With PBEsol, we obtain for Ru substituting for Rh at the Σ3 (112)[1-10] symmetric tilt grain boundary in CsCl-type RhAl (one solute atom per 0.87 nm²) (remark: not checked against measurements) an energy of the solute at its most stable segregation site minus that on a substitutional site in bulk RhAl of 0.16 eV.